Calculated properties

crystal  case  method  remark  total-energy difference E_3rd layer − E_6th layer [eV]
clean GaAs(110), strained by +3.0% in its plane  neutral Si atom on Ga's site, 1.44 nm² cell  RPBE//r2SCAN+rVV10  r2SCAN+rVV10 missed its lab check; includes a rearrangement of the surface  -0.27